At the PBEsol ΔSCF on r2SCAN geometries level, a substitutional silicon impurity at the hafnium site neighboring a substitutional silicon impurity at the hafnium site in monoclinic HfO2 (charge 0, atom: O with 1 Si at 1.68 Å and 2 Hf at 2.33 to 2.53 Å, 1.7 Å from the defect) (remark: such values missed their lab check) shows an O 1s core-level shift relative to the same site in the perfect crystal of 0.25 eV and an O 1s XPS chemical shift vs. the mean of all oxygen sites in the defect-free crystal of 0.49 eV.
According to r²SCAN, an O atom (bonded to 1 In and 3 Zn; 3.61 Å from the defect) at an O vacancy holding two H (charge +2; as one H on metal and a hydroxyl; the missing O was bonded to 1 In and 3 Zn; nearest metals Zn at 1.9 Å, Zn at 1.9 Å, In at 2.4 Å, Zn at 2.5 Å and Zn at 3.0 Å) in amorphous In-Zn-O with In:Zn = 1:3 (remark: such values missed their lab check; a learned potential made the glass) has a ¹⁷O NMR quadrupolar coupling parameter C_Q of -1.78 MHz and a ηQ of 0.85.
At the rev-vdW-DF2 level, SiN(CH3)2_ads on molybdenum (321) shows a shortest N–Mo bond length between adsorbate and surface of 2.33 Å, a shortest Si–Mo bond length between adsorbate and surface of 2.46 Å, a longest C-N bond length in the adsorbate of 1.48 Å and an intra-adsorbate N–Si bond length of 1.84 Å.
At the GGA-PBEsol level, In-doped wurtzite AlN with In on 25% of cation sites, filling adjacent (0001) planes one after another (stress-free, Al36In12N48 cell) shows an ε11^S (static, ⊥ c) of 9.56 and a static dielectric constant along c at fixed strain of 10.52.
According to transition-state theory on HSE06-D3(BJ)//r2SCAN+rVV10, bis(ethylcyclopentadienyl)ruthenium adsorbed on a full inhibitor layer of (dimethylamino)trimethylsilane (bound by SiMe3(NMe2) + H* → SiC3H9* + C2H7N; 2.8 per nm²) on native copper oxide modeled as Cu2O(100) with 5.6 bridging OH nm⁻² (1.43 nm² cell, gas at 10 Pa) (remark: not checked against measurements; with estimated vibrations) has a log10 of the equilibrium fractional coverage of the molecular (non-dissociated) precursor state at 250 °C, ignoring its reactions of -7.9.
According to PBE0-D3(BJ)//ωB97X-D3(BJ), the gas-phase reaction SiH2Cl2 + CH3OH → SiHCl2OCH3 + H2 (remark: the same calculation in ωB97M-V missed its lab check on activation energies) has an enthalpy of activation at 298 K (singlet pathway, from separated reactants) of 101.0 kJ/mol.
According to r2SCAN+rVV10, the reaction Ta(NtBu)(NMe2)3 → C10H26N4Ta* + H* (by C-H scission; Ta(NtBu)(NMe2)3 = (tert-butylimido)tris(dimethylamido)tantalum) at a full inhibitor layer of butanethiol (bound by BuSH → C4H9* + S* + ½ H2; 2.7 per nm²) on clean tungsten (110) surface (1.48 nm² cell) has a transition-state C–H distance (reacting atoms) of 1.53 Å, a transition-state H–W distance (reacting atoms) of 2.16 Å and a transition-state C–W distance (reacting atoms) of 3.48 Å.
At the TASK on r2SCAN+rVV10 geometries level, a shorted metal-ferroelectric-metal structure of Pca2_1 Hf0.5Zr0.5O2(001) with Mo(110) as top and bottom electrodes (8 cation planes thick, ordered alloy, bcc Mo strained to fit the film, abrupt single-domain model, polarization counted from cubic fluorite, with 1/2 N added for each outermost cation at its top interface, polarized toward the top interface) (remark: not checked against measurements) shows an out-of-plane E-field in the film (negative if depolarizing) of -0.3 MV/cm.
At the B2GP-PLYP-D3(BJ)//ωB97X-D3(BJ) level, dissociative electron attachment to gas-phase WO2Cl2 yielding O⁻ and WOCl2 (remark: not checked against measurements; a ground state's spin is unsure) shows a thermodynamic threshold (T = 0 K) of 5.95 eV.
According to rev-vdW-DF2//r2SCAN+rVV10, the reaction Al* + 3 F* + 3 Sn(acac)2(g) → Al vacancy + Al(acac)3(g) + 3 SnF(acac)(g) at a top Al atom (originally bonded to 4 F and 2 O) on amorphous AlOF (in a rebuilt form of the surface, 1.39 nm² cell) (remark: r2SCAN+rVV10 missed its lab check on which materials etch; one site of one small amorphous model) has a total reaction energy per atom removed of 2.98 eV.
According to ωB97X-D3(BJ), gaseous NCl3⁺ (doublet, cation of: nitrogen trichloride) has a N–Cl distance (center to ligand) of 1.643 Å and a Cl-N-Cl bond angle of 120 degrees.
At the LAK + Landauer transport level, B substituting for Si at the Σ5 (310)[001] symmetric tilt grain boundary in fluorite CoSi2 (1.12 solute atoms per nm²) (remark: the same calculation in r2SCAN missed its lab check on pure metals' clean boundaries; a lower structure may exist; may not be converged) shows an impurity-induced excess boundary resistance (resistance × area) of 0.41 fΩ m², a specific resistance of 2.88 fΩ m², a mean electron reflectance of 69.4 % and a Landauer–Büttiker conductance per unit area of 0.2406 ×10¹⁵ S/m².
According to r²SCAN, a substitutional chlorine impurity (Cl_O) in amorphous In-Ga-Zn-O of composition In:Ga:Zn = 1:2:1 (charge -1, as a chloride ion, with two electrons trapped near it, with Cl bonded to Ga at 2.25 Å, Zn at 2.29 Å) (remark: a learned potential made the glass; in a larger cell the conduction band may take its electrons) has a highest local vibrational mode frequency of the defect (harmonic, frozen host) of 296 1/cm and an atoms-in-molecules (AIM) charge on that chlorine atom of -0.64 e.
At the HSE06-D3(BJ)//r2SCAN+rVV10 level, the reaction O-H* + Ru(PhEt)(Et-chd) → O-Ru(Et-chd)(PhEt·H)* (Ru(PhEt)(Et-chd) = (1-ethyl-1,4-cyclohexadiene)(ethylbenzene)ruthenium) on amorphous TiO2 with 4.1 OH per nm² (1.46 nm² cell) (remark: r2SCAN+rVV10 missed its lab check on barriers; a higher saddle may lie on the way; a lower path may exist; one patch of a glass that a learned potential made; the saddle covers only part of the step) shows an ETS relative to the separated reactants of -0.28 eV.
According to rev-vdW-DF2, the reaction Ru(C6H6)(chd)* → Ru(cyclo[CCHCHCHCHCH])(chd)* + H* on Ru(0001) precovered with 2.5 CN per nm² (1.59 nm² cell, chd: 1,3-cyclohexadiene) (remark: this method missed its lab check on clean surfaces' barriers; the clean surface's cell may differ in width) has an ETS(covered) − ETS(clean), both relative to the gas phase of -0.26 eV.
According to r2SCAN+rVV10//rev-vdW-DF2, the fragmentation of Ru(CH3C(CH2)CH3)F4 into RuF4 and CH3C(CH2)CH3 (all adsorbed) on the aluminum-terminated (100) facet of RuAl (remark: this method puts whole depositions too far uphill) has a reaction energy with each species adsorbed separately of 0.77 eV.
At the ωB97M-V//ωB97X-D3(BJ) level, the dissociation of OsS3 into OsS2 and S in the gas phase (remark: not checked against measurements) shows a D_0 of 4.68 eV.
According to rev-vdW-DF2, Ti(N(CH3)2)2Cp adsorbed on Al-terminated γ-TiAl(110) has a shortest Ti–Al bond length between adsorbate and surface of 2.97 Å, a shortest adsorbate-surface Ti-Ti bond length of 3.05 Å, a shortest N–Al bond length between adsorbate and surface of 1.96 Å, a longest Ti-N bond length in the adsorbate of 2.30 Å, a longest C-N bond length in the adsorbate of 1.48 Å and a longest Ti-C bond length in the adsorbate of 2.43 Å.
According to binary-encounter-Bethe (BEB) theory on Hartree-Fock orbitals with an ωB97M-V threshold, gaseous AsH2(SiMe3) (name: (trimethylsilyl)arsine) (remark: not checked against measurements) has a total EI cross section (10 eV) of 0.289 Å², a total EI cross section (12 eV) of 0.945 Å², a total EI cross section (15 eV) of 2.75 Å², a total EI cross section (20 eV) of 6.86 Å², a total EI cross section (30 eV) of 12.3 Å² and a total EI cross section (50 eV) of 16.3 Å².
According to ωB97M-V/C-PCM//B3LYP-D4, H2SO4-promoted Si–N hydrolysis of the silicon nitride model cluster SiF3-NHSiH3 in water (3 further explicit waters, etchant at 1 mol/L, its parts already together, associative path) (remark: this method missed its lab check; rough, as its top isn't a saddle; ωB97M-V's Si-N barriers are far below those from measured etch rates) has a Δ‡G at 25 °C (greatest increase from the reactants or any preceding local minimum) of 52.1 kJ/mol and a log10 of the Eyring rate constant per bond (s⁻¹) at 25 °C and 1 M preassociated etchant of 3.7.
According to transition-state theory on HSE06-D3(BJ)//r2SCAN+rVV10, MoO2Cl2 adsorbed on Si(100)-(2×1), with one OH and one H on each dimer, and every OH on the same side of the row (1.18 nm² cell, gas at 10 Pa) (remark: not checked against measurements) has a log10 of the equilibrium fractional coverage of the molecular (non-dissociated) precursor state at 250 °C, ignoring its reactions of -4.8.
At the HISS level, an O vacancy near the SiO2/Si0.75Ge0.25(001) interface, Si0.75Ge0.25 coherently strained to Si (0.2 Å into the Si0.75Ge0.25 from interface 2, at a site bonded to 2 Si) (remark: one site in one model; a charge may be bound only by the small cell; the same calculation in HSE06 missed its lab check) shows an effective Hubbard correlation energy U of the defect at charge +1 of 0.16 eV.
According to HSE06 on r2SCAN+rVV10 geometries, Ca:Hf0.5Zr0.5O2 in the antipolar Pbca phase, 3.12 cation% Ca, with compensating V_O on 1.56% of O sites (clamped to the polar phase's (111) plane at +1% biaxial strain, in its own lowest orientation, one quasi-random Zr16Hf15CaO63 cell) (remark: not checked against measurements) has a relative energy with respect to the ferroelectric Pca2_1 film of -4.3 meV per formula unit.
According to PBEsol on rescaled r2SCAN geometries, a suspended 1.06 nm diameter [100]-oriented nanowire of tetragonal Si2W in I4/mmm (21 atoms per repeat, as W7Si14, 300 K, current along the wire) (remark: not checked against measurements; functionals differ widely on its moments; its moments gain little, and may vanish with more k-points) has a ballistic conductance G with a rigid -0.2 eV shift of the Fermi level of 6.88 G₀, a ballistic conductance G with a rigid -0.1 eV shift of the Fermi level of 6.16 G₀, a ballistic conductance G with a rigid +0.1 eV shift of the Fermi level of 4.50 G₀ and a ballistic conductance G with a rigid +0.2 eV shift of the Fermi level of 6.72 G₀.